{"formula": "orthorhombic (Pca2_1) Hf0.5Zr0.5O2(001) ferroelectric capacitor with W(110) electrodes at zero bias", "case": "8 cation planes thick, ordered alloy, bcc W strained to fit the film, abrupt single-domain model, polarization counted from cubic fluorite, at the interface that the polarization points away from", "xc": "r2SCAN+rVV10", "remark": "not checked against measurements", "number of contacts per unit area between film O and electrode W atoms [per nm²]": 18.9, "minimum distance between O in the film and W in the electrode [Å]": 2.06, "interatomic distance averaged over O(film)···W(electrode) contacts [Å]": 2.17, "number of contacts per unit area between film Zr and electrode W atoms [per nm²]": 13.9, "minimum distance between Zr in the film and W in the electrode [Å]": 2.94, "interatomic distance averaged over Zr(film)···W(electrode) contacts [Å]": 3.42}
{"formula": "zero-bias junction of FE HfO2(001) (Pca2_1) with W-terminated WN(0001) on both sides", "case": "8 cation planes thick, NiAs-type WN strained to fit the film, abrupt single-domain model, polarization counted from cubic fluorite, at the interface that the polarization points away from", "xc": "r2SCAN+rVV10", "remark": "not checked against measurements; the electrode is strained by up to 6.7%", "number of contacts per unit area between film O and electrode W atoms [per nm²]": 22.9, "minimum distance between O in the film and W in the electrode [Å]": 2.09, "interatomic distance averaged over O(film)···W(electrode) contacts [Å]": 2.20, "number of contacts per unit area between film Hf and electrode W atoms [per nm²]": 26.7, "minimum distance between Hf in the film and W in the electrode [Å]": 2.92, "interatomic distance averaged over Hf(film)···W(electrode) contacts [Å]": 3.36}